DFT results

At the r2SCAN+U level, huntite-type lanthanum iron borate shows a highest zone-centre line's slope with pressure of 5.39 cm⁻¹ per GPa, a highest zone-centre line's Grüneisen parameter of 0.68, a highest Raman-active line's slope with pressure of 5.39 cm⁻¹ per GPa, a least Grüneisen parameter of a zone-centre line above 50 cm⁻¹ of -0.61, a bulk modulus under hydrostatic pressure of 165 GPa and a highest vibration at Γ, without the longitudinal shift of 1307 cm⁻¹.